DFT-r2SCAN predicts that tetragonal AuBS2 [I-42d, tetragonal] has an average ε∞ of 9.258 and an orientationally averaged refractive index in the long-wavelength limit of 3.043.

DFT-PBEsol predicts that monoclinic K3In2I5 [C2/m, monoclinic] has an average ε∞ of 4.341 and an orientationally averaged refractive index in the long-wavelength limit of 2.084.

DFT-PBEsol predicts that rhombohedral Mg2Ge3S3Se2 [R-3m, rhombohedral] (remark: doubtful) has an average ε∞ of 15.39 and an orientationally averaged refractive index in the long-wavelength limit of 3.924.

EV93 gives trigonal BaSrAl4O8 [P-31m, trigonal] an average ε∞ of 2.973, an orientationally averaged refractive index in the long-wavelength limit of 1.724 and a birefringence (ne − no) of -0.033.

DFT-r2SCAN predicts that monoclinic Ca4H6BrCl [C2/m, monoclinic] has an average ε∞ of 4.276 and an orientationally averaged refractive index in the long-wavelength limit of 2.068.

DFT-PBEsol predicts that Ge5HfN8 [R-3m] (remark: doubtful) has an average ε∞ of 7.990, an isotropic average of the lattice thermal conductivity tensor at 300 K of 9.819 W m⁻¹ K⁻¹, a κL (⊥ c, 300 K) of 9.220 W m⁻¹ K⁻¹, an average κL at 300 K (isotopically pure) of 10.03 W m⁻¹ K⁻¹ and an orientationally averaged refractive index in the long-wavelength limit of 2.827.

DFT-r2SCAN gives rhombohedral NaAl2BiO6 [R3, rhombohedral] (remark: doubtful) an average ε∞ of 4.462 and an orientationally averaged refractive index in the long-wavelength limit of 2.112.

DFT-PBEsol predicts that monoclinic K2Na2SiO4 [C2/m, monoclinic] (remark: doubtful) has an average ε∞ of 4.135 and an orientationally averaged refractive index in the long-wavelength limit of 2.034.

DFT-r2SCAN gives rhombohedral K2BaSnI6 [R3, rhombohedral] an average ε∞ of 3.612, an orientationally averaged refractive index in the long-wavelength limit of 1.901 and a birefringence (ne − no) of 0.006.

DFT-PBEsol gives tetragonal CaPbMo2O8 [I-4, tetragonal] an average ε∞ of 4.806, an isotropic average of the lattice thermal conductivity tensor at 300 K of 1.488 W m⁻¹ K⁻¹, a κL (⊥ c, 300 K) of 1.533 W m⁻¹ K⁻¹, a c-axis lattice thermal conductivity at 300 K of 1.400 W m⁻¹ K⁻¹, an average κL at 300 K (isotopically pure) of 1.492 W m⁻¹ K⁻¹ and an orientationally averaged refractive index in the long-wavelength limit of 2.192.

r²SCAN+D3(BJ)-ATM gives rhombohedral NaAg2ScCl6 [R-3, rhombohedral] an average ε∞ of 3.484, an orientationally averaged refractive index in the long-wavelength limit of 1.867 and a birefringence (ne − no) of 0.002.

DFT-PBEsol gives KAuS2 [P4/mbm] an average ε∞ of 6.651 and an orientationally averaged refractive index in the long-wavelength limit of 2.579.